Within HSE06, a C–C defect pair (C_i–C_i) in Si-I (remark: shallow levels aren't counted) is found to have an only stable charge state of 0 e.